Simulation summary

At the r²SCAN level, InZnPtTi (#216) shows a mass density of 10.66 g/cc, a mean nearest-neighbor separation of 2.777 angstrom, a lattice constant a of 6.413 angstrom and a mean distance d_avg of the 8 nearest atoms from the Pt site of 2.777 angstrom.